KLaO6TiZr in P2/m, monoclinic, at 4.5 GPa by r2SCAN meta-GGA => calculated lowest direct band-gap energy E_dir 2.966 eV
GeO7Sc2Si in Cm, monoclinic, -0.8% biaxial strain in the (001) plane by DFT (PBEsol) => calculated lowest direct band-gap energy E_dir 4.691 eV